{"compound": "Al8SbAs7", "space_group": "No. 216", "system": "Pd at an interstitial site (Pd_{i}), ordered phase of the alloy", "method": "r2SCAN meta-GGA", "Bader charge of the Pd atom in charge state +1 [e]": -0.80, "Bader charge of the Pd atom in charge state 0 [e]": -0.63}